production of OH⁻ plus InO by dissociative attachment of a free electron to vapor-phase InO(OH); r2SCAN-D4//ωB97X-D3(BJ) (remark: not checked against measurements); thermodynamic energy threshold E_thr at 0 K: 1.41 eV
the gas-phase dissociative ionization e⁻ + MnMe2 → MnMe + CH3⁺ + 2 e⁻; CCSD(T)//ωB97X-D3(BJ) (remark: not checked against measurements; a ground state's spin is unsure); thermodynamic energy threshold E_thr at 0 K: 12.57 eV
SnF₃⁻ + NH₂⁺ ion-pair channel of gas-phase SnF₃(NH₂) under electron impact; CCSD(T)//ωB97X-D3(BJ) (remark: not checked against measurements); thermodynamic energy threshold E_thr at 0 K: 10.17 eV
the gas-phase ion-pair formation e⁻ + InMe2(dmp) → InMe2⁻ + dmp⁺ (rearranged) + e⁻, dmp: 3-dimethylaminopropyl; PBE0-D3(BJ)//ωB97X-D3(BJ) (remark: not checked against measurements); thermodynamic energy threshold E_thr at 0 K: 6.97 eV
gas-phase ion-pair formation e⁻ + GaMe2(tBu) → GaMe(tBu)⁺ + CH3⁻ + e⁻; ωB97M-V//ωB97X-D3(BJ) (remark: not checked against measurements); thermodynamic energy threshold E_thr at 0 K: 8.86 eV
the gas-phase ion-pair formation e⁻ + GeH2(NMe2) → GeH(NMe2)⁺ + H⁻ + e⁻; r2SCAN-D4//ωB97X-D3(BJ) (remark: not checked against measurements); thermodynamic energy threshold E_thr at 0 K: 9.32 eV
the gas-phase ion-pair formation e⁻ + AgCp → Ag⁺ + Cp⁻ + e⁻; ωB97M-V//ωB97X-D3(BJ) (remark: not checked against measurements); thermodynamic energy threshold E_thr at 0 K: 7.05 eV
dissociative electron attachment to gas-phase AlH₃(CO) yielding H⁻ and AlH₂(CO); r2SCAN-D4//ωB97X-D3(BJ) (remark: not checked against measurements); thermodynamic energy threshold E_thr at 0 K: 2.21 eV